First-principles data

Crystal  Space group  System  Functional  Result
BN (boron nitride)  F-43m  C–C complex (C_B–C_N), charge +1, spin 1/2, about Cs symmetry, nucleus: B with 3 N at 1.55 to 1.59 Å and 1 C at 1.60 Å, 1.6 Å from the atom with the most spin, mean of 2 alike  HSE06 hybrid DFT  ¹¹B quadrupolar coupling constant CQ -0.89 MHz; electric field gradient asymmetry parameter 0.52; local spin population from Voronoi analysis 0.012 electrons; net s-electron spin within the atom's projector augmented-wave sphere -0.001 electrons; spin-up minus spin-down p occupation in the atom's PAW sphere 0.006 electrons
AlN (aluminum nitride)  -  B–B complex (B_Al–B_Al), charge +1, spin 1/2, about C1 symmetry, nucleus: B with 4 N at 1.60 to 1.66 Å, part of the defect, 1.6 Å from the atom with the most spin  r²SCAN on HSE06 geometries  ¹¹B quadrupolar coupling constant CQ -0.28 MHz; local spin population from Voronoi analysis -0.016 electrons
GaN (gallium nitride)  -  B–Mn complex (B_Ga–Mn_Ga), charge -1, spin 5/2, about C1 symmetry, nucleus: B with 4 N at 1.58 to 1.70 Å, part of the defect, 3.13 Å from the atom with the most spin  r²SCAN on HSE06 geometries  ¹¹B quadrupolar coupling constant CQ -0.70 MHz; local spin population from Voronoi analysis 0.011 electrons